| Compound | Symmetry | Case | Functional | Remark | Result |
|---|---|---|---|---|---|
| Mo(NtBu)2(NMe2)2 adsorbed on amorphous HfO2 with 6.7 OH per nm² | - | associative (non-dissociative) adsorption at 0.42 nm⁻² | rev-vdW-DF2//r²SCAN+rVV10 | not checked against measurements; one small patch, and a learned potential made the glass; at best metastable, as a reacted form is lower in r2SCAN+rVV10 | adsorption energy (negative if bound) -1.23 eV |
| gas-phase ion-pair dissociation e⁻ + SiFBr₂I → SiBr₂I⁺ + F⁻ + e⁻ | - | - | PBE0-D3(BJ)//ωB97X-D3(BJ) | not checked against measurements | thermochemical threshold energy at 0 K 10.35 eV |
| a-SiO₂ with OH coverage of 4.1 nm⁻² | - | surface O atom (bonded to Si, and to Si of the adsorbate; 0.3 Å below the adsorbate-free surface's top heavy atom; one of 2 alike) beside the adsorbed product of the step O-H* + O-Si(nPr)Cl2* → (O)2Si(nPr)Cl* + HCl (earlier: Si(nPr)Cl3 binds at O-H and loses Cl as HCl), areal coverage of 0.69 per square nanometer | r²SCAN on r²SCAN+rVV10 geometries | one small patch, and a learned potential made the glass; the surface is metastable, as it has a lower form; the product may have lower forms | Bader charge of O (ground state) -1.61 e; Bader charge of O (with the core hole, counting its charge) -0.90 e; range of the initial-state O 1s shifts over the like atoms (highest less lowest) 0.26 eV |
| wurtzite CdSe | - | fluorine dopant on a selenium site | DD-RSH-CAM + a hydrogenic model with r²SCAN's band mass | spin-orbit coupling matters here, and is left out; this method missed its lab check | transition level above valence band (+1/0) 2.09 eV; transition level below conduction band (+1/0) 0.02 eV |
| tetragonal BaTiO₃ | P4mm, no. 99 | molybdenum interstitial defect, each chemical potential set to the energy per atom of the pure element | rev-vdW-DF2 with HSE06 band edges | the perfect host is probably unstable at 0 K; a lower state may be missing; an unsure finite-size correction; not checked against measurements | formation energy with Fermi level in mid gap 2.41 eV; most stable charge with Fermi level in mid gap 6 e |
| Y-substituted wurtzite Al₀.₆₇Sc₀.₃₃N (8.33% cation-site substitution) | - | (0001) film, in-plane biaxial strain -3%, a single quasi-random Al₂₈Sc₁₆Y₄N₄₈ configuration | DFT (r2SCAN) | the same calculation in r2SCAN+rVV10 missed its lab check | electromechanical coupling kt² 8.9 % |
| MoF₆ adsorption complex on clean W(110) | - | associative (non-dissociative) adsorption at 0.88 nm⁻² | r²SCAN+rVV10 | partly dissociated, with a bond stretched by over 18%; at best metastable, as a reacted form is lower in r2SCAN+rVV10 | deformation energy of the surface 0.33 eV; deformation energy of the adsorbate 4.80 eV; interaction energy of the deformed adsorbate and surface -8.44 eV; nonlocal dispersion term of the adsorption energy -0.51 eV |
| amorphous In-Ga-Zn oxide (In:Ga:Zn = 1:1:2) | - | Ga atom (bonded to 4 O; 3.47 Å from the defect) at an O vacancy (charge +2; the missing O was bonded to 1 In, 1 Ga and 2 Zn; nearest metals Zn at 2.4 Å, Zn at 2.4 Å, Ga at 2.6 Å, Zn at 3.3 Å and Ga at 3.4 Å) | DFT (r2SCAN) | such values missed their lab check; a learned potential made the glass; includes a lasting rearrangement of the glass | quadrupole coupling C_Q of ⁷¹Ga -13.9 MHz; field-gradient asymmetry η 0.36 |
| amorphous Al2O3 with 7.2 OH per nm², carrying the product of MoCl5 → MoCl4* + Cl* (with one of the surface's O pulled off it and onto the Mo in the product's settled form, so that the unit has no bond to the surface) | - | reaction MoOCl4* + H2 → MoHCl4(OH)*, 1.11 nm² of surface per supercell | rev-vdW-DF2//r²SCAN+rVV10 | not checked against measurements; one patch of a glass that a learned potential made; the precursor's own reaction is doubtful; the slab has a lower form | activation barrier (from the adsorbed state) 1.94 eV; transition-state energy (relative to the separated reactants) 1.88 eV; reaction energy (from the separated reactants to the adsorbed products, with the surface annealed) 0.97 eV |
| gas-phase dissociative electron attachment e⁻ + GeF(dmamp) → GeF + dmamp⁻ | - | dmamp: 1-dimethylamino-2-methyl-2-propoxo | r²SCAN-D4//ωB97X-D3(BJ) | not checked against measurements | thermochemical threshold energy at 0 K 2.76 eV |
| a 4-layer stack of H-MoTe2 in AbA CaC AcA CaC stacking | - | sites lettered from the bottom, anions in capitals | optB86b-vdW | not checked against measurements | spacing between the facing atomic planes of layers 1 and 2 (from the bottom) 3.452 Å; spacing between the facing atomic planes of layers 2 and 3 (from the bottom) 3.414 Å; spacing between the facing atomic planes of layers 3 and 4 (from the bottom) 3.409 Å |
| P42/nmc-phase Hf₀.₅Zr₀.₅O₂ whose cation sites are 6.25% Mn and whose O sites are 3.12% vacant, the vacancies compensating the dopant | - | zero external stress, random alloy modelled by one Hf₁₅Zr₁₅Mn₂O₆₂ SQS | r²SCAN+rVV10 | - | mean Born effective charge of Mn 2.51 e; mean Born effective charge of Hf 5.24 e; mean Born effective charge of Zr 5.34 e; mean Born effective charge of O -2.64 e |
| pair of neutral Cl and Rb atoms in vacuum | - | classical trajectories on the repulsive branch of the lowest potential curve found, at the stated c.m. energy | scalar-relativistic LDA | not checked against measurements | momentum-transfer cross section (at 100 eV) 4.16 Å²; momentum-transfer cross section (at 300 eV) 2.43 Å²; momentum-transfer cross section (at 1000 eV) 1.15 Å²; momentum-transfer cross section (at 3000 eV) 0.551 Å² |
| non-crystalline Si₃N₄ with 4.3 surface NH₂ and 4.3 surface NH per square nanometer | - | reaction RuCpEt(CO)2 → Ru(C5H5)Et(CO)* + CO (RuCpEt(CO)2 = dicarbonyl(cyclopentadienyl)(ethyl)ruthenium), 1.16 nm² of surface per supercell | r²SCAN+rVV10 | this method missed its lab check on barriers; an approximate top, which may be no true saddle; its edge-sharing tetrahedra may be unusually reactive; one patch of a glass that a learned potential made; the slab has a lower form | activation barrier (from the adsorbed state) 2.22 eV; transition-state energy (relative to the separated reactants) 1.41 eV |
| electron-attachment-induced dissociation of gaseous InF₃(py) into InF₂(py) and a free F⁻ ion | - | py: pyridine | r²SCAN-D4//ωB97X-D3(BJ) | not checked against measurements | thermochemical threshold energy at 0 K 1.45 eV |
| 3C-SiC (F-43m) containing 1.5×10²¹ cm⁻³ of substitutional P_Si (3.12% of the Si sublattice) | - | without spin-orbit coupling, periodic arrangement of neutral dopant atoms, undoped bulk r2SCAN cell dimensions | DFT (r2SCAN) | not checked against measurements | Fermi level above the conduction band edge (undoped host with as many electrons in rigid bands) 0.643 eV; density of states at the Fermi level (undoped host with as many electrons in rigid bands) 4e+21 per eV per cm³ |
| interstitial oxygen near the interface between amorphous Al₂O₃ and the underlying amorphous InGaZn₄O₇ | - | 0.6 Å into the amorphous InGaZn4O7 from interface 2, bonded to 1 In + 1 O + 1 Zn at charge 0, bonded to 1 Al + 2 In + 1 Zn at charge -2, Fermi level at the VBM of amorphous InGaZn4O7, against O2 molecules | DFT (r2SCAN) | one site in one model; not checked against measurements | formation energy (charge 0) 0.52 eV |
| α-AlF3(01-12) with one added AlF3 unit | - | reaction Al* + 3 F* + 2 Sn(acac)2(g) → AlF(acac)2(g) + 2 SnF(acac)(g) at the added Al atom (originally bonded to 5 F), 1.92 nm² cell | RPBE//r²SCAN+rVV10 | r2SCAN+rVV10 missed its lab check on which materials etch | overall reaction energy per atom removed 0.17 eV |
| underdense amorphous InGaZnO₄ of density 5.24 g/cm³ | - | O atom (bonded to 1 In, 1 Ga and 1 Zn at 1.82 to 2.09 Å) (the higher in coupling of 2 such), undefected host, quenched structure no. 5 | DFT (r2SCAN) | such values missed their lab check; a learned potential made the glass; the sign means little, as η is near 1 | quadrupole coupling C_Q of ¹⁷O 5.49 MHz; field-gradient asymmetry η 0.93 |
| one Cr atom on a free-standing trigonal-prismatic (1H) WS₂ monolayer missing one S atom from its upper face | - | - | HSE06+rVV10 on r²SCAN+rVV10 geometries | not checked against measurements; assumes that the spin changes freely | barrier to pass through the sheet from where it lands (from above) 5.44 eV; barrier to pass through the sheet from where it lands (from below) 4.17 eV |
| NMe3 adsorbed on Ir(111), with a quarter layer of O in fcc hollows (2×2) | - | coverage 0.98 per nm², intact | vdW-DF2 | not checked against measurements | adsorption energy (negative if bound) -1.05 eV |
| amorphous In-Zn oxide (In:Zn = 1:1) | - | Zn atom (bonded to 4 O at 1.93 to 2.02 Å) (the lower in coupling of 2 such), defect-free, quenched sample 1 | LAK on r²SCAN geometries | such values missed their lab check; a learned potential made the glass | quadrupole coupling C_Q of ⁶⁷Zn -16.9 MHz |
| indium gallium oxide (amorphous, 1 In per 2 Ga) | - | O atom (neighbours Ga at 1.90 Å (which has 4 O), Ga at 2.06 Å (5 O), Ga at 2.09 Å (5 O), In at 2.32 Å (6 O); 2.08 Å from the defect) at an O vacancy holding one H (charge +1; as H on metal; the missing O was bonded to 1 In and 3 Ga; nearest metals Ga at 2.1 Å, Ga at 2.1 Å, In at 2.2 Å, Ga at 2.4 Å and Ga at 3.2 Å) | DFT (r2SCAN) | such values missed their lab check; a learned potential made the glass | quadrupole coupling C_Q of ¹⁷O 3.27 MHz; field-gradient asymmetry η 0.29 |
| gas-phase reaction Ti(NMe2)3(NSi2H6) → Ti(NMe2)3 + NSi2H6 | - | NSi2H6: disilylamido | PBE0-D3(BJ) | - | Ti-N distance to the leaving ligand in the reactant 1.939 Å; total Wiberg-Mayer bond order to the leaving ligand 0.82; relaxed force constant of the bond that breaks 239 N/m; Bader charge on the leaving ligand in the reactant -0.62 e; electronic dissociation energy to unrelaxed fragments 462 kJ/mol |